Zr-Mn-Cd compound Zr2MnCd (space group No. 123), at 7.5 GPa; HSE06; theoretical electronic band gap: 0.0 eV
C4OS5 (space group Pc), at 4 GPa; HSE06+D3; theoretical electronic band gap: 2.1 eV
W-Ir-Rh-Al compound W2IrRh3Al2 (space group No. 38); r2SCAN; theoretical electronic band gap: 0.0 eV
L12 TiPd3 (space group No. 221), -3.6% uniaxial strain along [111]; HSE12s; theoretical electronic band gap: 0.0 eV
Cu7Cd (space group Fm-3m), at 20 GPa; M06-SX; theoretical electronic band gap: 0.0 eV
tungsten oxide WO3 (space group No. 113), +1.5% shear strain between [110] and [001]; HSE06@PBE; theoretical electronic band gap: 2.8 eV [measured: unstrained WO3 (P21/c): band gap 2.7 eV (indirect)]
Ga2Si2Se7 (space group No. 12); evGW0@r²SCAN; theoretical electronic band gap: 0.8 eV
Sn3Zr2SSe9 (space group No. 156); HSE06+D3(BJ); theoretical electronic band gap: 0.9 eV